Within a mean-field microkinetic model on optB88-vdW//rev-vdW-DF2 (worse than guessing on published processes), thermal ALD, film: WSi<sub>2</sub>, starting surface: tetragonal WSi<sub>2</sub>(112), Si-terminated, pulse sequence: WCl<sub>5</sub>, SiH<sub>2</sub>I<sub>2</sub> (doses: 10 Pa for 2 s then 100 Pa for 10 s, with 5 s purges) (remark: this model missed its lab check; some by-products' volatility is assumed; saturation is unsure, as dense layers rebuild the surface; no growth of WSi2, with solid WCl3 favoured; that may be false, as this functional puts deposition too far uphill) is found to have a net areal density of Si atoms added per cycle at 200 °C of 0.00 atoms/nm² and a net areal density of W atoms added per cycle at 200 °C of 0.00 atoms/nm².

a Pca2_1 HfO<sub>2</sub> (010) slab in vacuum (6 cation layers) (top and bottom surfaces each with 2 adsorbed NH<sub>3</sub> per 26 Å² cell, polar direction c) was studied in r²SCAN+rVV10 (remark: not checked against measurements), where its mean metal–ligand bond distance ⟨d⟩ in metal layer 1 numbered from the surface and averaged over the two faces equals 2.147 angstrom, its mean metal–ligand bond distance ⟨d⟩ in metal layer 2 numbered from the surface and averaged over the two faces equals 2.130 angstrom and its mean metal–ligand bond distance ⟨d⟩ in metal layer 3 numbered from the surface and averaged over the two faces equals 2.134 angstrom.

Within DFT-r2SCAN, an O atom (bonded to 3 In; 2.93 Å from the defect) at an O vacancy holding one H (charge +1; as H on metal; the missing O was bonded to 1 In and 3 Zn; nearest metals Zn at 2.0 Å, Zn at 2.1 Å, Zn at 2.4 Å, In at 2.5 Å and In at 3.0 Å) in a-In–Ga–Zn–O with cation ratio In:Ga:Zn = 3:1:1 (remark: such values missed their lab check; a learned potential made the glass) is found to have a C_Q(¹⁷O) of 4.72 MHz and an electric field gradient asymmetry parameter of 0.46.

the B + K system (two neutral atoms in free space) (lowest-lying state found, measured from the free-atom dissociation limit) was studied in scalar-relativistic LDA (remark: not checked against measurements), where its V(r = 2.2 Å) equals -0.869 eV.

Ti on Ga's site in β-Ga2O3 [C2/m] (octahedral Ga site, charge +1) was studied in DFT-r2SCAN, where its interatomic distance r between Ti and its 5th–6th closest O atoms equals 2.10 angstrom and its radial spring constant between titanium and the 5th to 6th closest oxygen atoms equals 1.2 eV/Å².

Within r²SCAN+rVV10, polar orthorhombic (Pca21) Hf<sub>0.5</sub>Zr<sub>0.5</sub>O<sub>2</sub> with Sc on 6.25% of the cation sites and compensating vacancies on 1.56% of the O sites (biaxially strained (-1%) (111) film, single Hf<sub>15</sub>Zr<sub>15</sub>Sc<sub>2</sub>O<sub>63</sub> SQS, coherent polarization reversal through the tetragonal structure) is found to have an anion switching displacement relative to the cations (mean) of 0.556 angstrom and an effective anion charge averaged over the switching path of -1.96 e.

As-substituted TaSi<sub>2</sub>(10-12) (Si-terminated, one Si → As, site depth 0.4 Å) was studied in rev-vdW-DF2 (remark: this method missed its lab check on pure metals), where its substitutional impurity formation energy (μ_As set by gaseous AsH<sub>3</sub> minus 3/2 H<sub>2</sub>, μ_Si by bulk solid Si) equals -1.60 eV and its solute segregation energy (zero at the corresponding site 4.2 Å deep, negative where this site is more stable) equals -1.23 eV.

A Hf atom (bonded to 5 O at 1.94 to 2.11 Å; 2.0 Å into the amorphous HfO2 from the interface) in a stack of In-terminated InAs(001)/HfO<sub>2</sub> heterostructure was studied in PBEsol ΔSCF on HSE06 geometries (remark: atoms' shifts narrowly missed their lab check; one small model of the interface; the frozen core made Hf's shifts 21% too large in test molecules), where its hafnium 4f binding energy minus its average over the interior of the amorphous HfO<sub>2</sub> layer equals -0.43 eV, its initial-state component of the hafnium 4f chemical shift from the mean peak position inside the amorphous HfO<sub>2</sub> equals -0.43 eV and its final-state contribution to the Hf 4f core-level shift relative to the mean line inside the amorphous HfO<sub>2</sub> equals 0.00 eV.

an isolated pair of neutral Rb and Sr atoms (lowest electronic state found, positive if the Sr end is positive) was studied in scalar-relativistic r²SCAN, where its dipole moment with the atoms 2.2 Å apart equals -1.98 D, its dipole moment with the atoms 2.4 Å apart equals -2.92 D, its dipole moment with the atoms 2.6 Å apart equals -3.62 D, its dipole moment with the atoms 2.8 Å apart equals -4.05 D, its dipole moment with the atoms 3 Å apart equals -4.33 D and its dipole moment with the atoms 3.25 Å apart equals -4.60 D.

An O atom (bonded to 3 In; 3.51 Å from the defect) at an O vacancy (charge 0; the missing O was bonded to 3 In; nearest metals In at 1.7 Å, In at 1.9 Å, In at 2.6 Å, Ga at 3.4 Å and Ga at 3.5 Å) in amorphous In-Ga oxide (In:Ga = 1:1) was studied in DFT-r2SCAN (remark: not checked against measurements; a learned potential made the glass; with the core hole its sign may differ), where its O 1s binding energy shift in the initial-state approximation, relative to the O mean in the pristine film equals -0.13 eV and its O 1s binding energy shift in the initial-state approximation, relative to the same atom without the defect equals 0.01 eV.

Within LAK on r²SCAN geometries, an H atom (of a hydroxyl; nearest O at 1.000 and 1.62 Å; its O has Ga at 1.94 Å (which has 4 O), Zn at 1.98 Å (4 O)) at interstitial H (charge -1; as a hydroxyl; nearest metals Ga at 2.3 Å, Zn at 2.4 Å, Zn at 2.7 Å, Ga at 2.8 Å and In at 2.9 Å) in low-density amorphous InGaZnO<sub>4</sub> (5.53 g/cm³) (remark: such values missed their lab check, which had only other elements; a learned potential made the glass; metals trap two of the electrons, and in HSE06 such forms are almost never as stable as charge +1) is found to have a C_Q(²H) of 0.187 MHz and an electric field gradient asymmetry parameter of 0.18.

the gas-phase dissociative ionization e⁻ + AlBr3 → AlBr2⁺ + Br + 2 e⁻ was studied in B2GP-PLYP-D3(BJ)//ωB97X-D3(BJ) (remark: not checked against measurements), where its thermochemical threshold E<sub>th</sub>(0 K) equals 11.67 eV.